Simulation summary

## SrLaCuO4 (strontium lanthanum copper oxide) [I4mm, #107], (100) face, 7.6 Å film
DFT-LDA results
electronic DOS in a window of about ±0.2 eV centered on the Fermi energy: 0.258 states/eV per atom

## In2AsBi [P4mm, #99]
PBEsol+D3 results
electronic DOS in a window of about ±0.2 eV centered on the Fermi energy: 0.267 states/eV per atom
average electron speed at the Fermi level: 5.432 10⁵ m/s

## CuScAsCl [R3m, #160], two-dimensional crystal, 3 layers
PBE+D3(BJ) results
electronic DOS in a window of about ±0.2 eV centered on the Fermi energy: 0.926 states/eV per atom

## CoAuSi4 [R-3m], (11-20) surface, 3.9 Å film
DFT-LDA results
electronic DOS in a window of about ±0.2 eV centered on the Fermi energy: 0.508 states/eV per atom